hybrid DFT (HSE06) predicts that plutonium oxide (Pu2O3) [P-3m1] (+3.6% [11-20] uniaxial strain, lateral dimensions fixed) has a magnetic moment of 2.00 μ_B/atom.